First-principles data

Sr2Mn2OTe2F2 (space group I4/mmm) | SevenNet-l3i5 (machine-learned potential) | lowest zone-center optical phonon frequency (negative if imaginary): 64.23 cm^-1
Co₂LiSi (space group No. 225), on the lattice of MnCo2Si | AM05 | lowest zone-center optical phonon frequency (negative if imaginary): 220.0 cm^-1